crystal; symmetry; system; theory; remark; result
Sn3Zr2Se10; No. 12; ultrathin sheet, 1 layer; r²SCAN+D3(BJ); -; valence band maximum below the vacuum level 6.22 eV
Pd3Mg9Sr; No. 2; neutral palladium vacancy (VPd) (next to 8 Mg and 2 Pd), 26-atom cell; vdW-DF-cx; -; density of electronic states g(E) within roughly 0.4 eV on either side of the Fermi level 0.469 states/eV per atom
Al6BAs7; No. 160; lead at the aluminum position (PbAl) (site 2 of 6), 1 in 24; HSE06 hybrid DFT; doubtful: a missing or small moment may come from starting with too little spin, or none; "computed widest DOS gap near the Fermi level EF 0.479 eV; computed ε(lowest unoccupied) − ε(highest occupied) 0.000 eV; net μ_spin per cell 0.000 μB; highest spin moment of any atom 0.000 μB"
ordered Si0.5Ge0.5SbSe3; No. 146; -; rev-vdW-DF2; doubtful: the gap is so narrow that the bands may be inverted; electron band mass 0.12 m₀
Pt5Fe(101) surface; No. 123; 8.0 Å film; TM; -; "density of electronic states g(E) within roughly 0.2 eV on either side of the Fermi level 1.213 states/eV per atom; spin polarisation near the Fermi level 0.96 %; highest spin moment of any atom 3.156 μB"
AgCu; Cmmm; -; DFT-LDA; -; density of electronic states g(E) within roughly 0.2 eV on either side of the Fermi level 0.282 states/eV per atom
SnFe3Ta2; No. 194; neutral tantalum vacancy (VTa), 36-atom cell, from the pure elements; mBEEF; doubtful: it includes the strain energy of another functional's geometry; E_form 2.60 eV
AlPtMo3Nb3; No. 146; mercury at the aluminum position (HgAl), 1 in 4; PET-MAD-S 1.6 (machine-learned potential); -; substitution energy E_sub 2.13 eV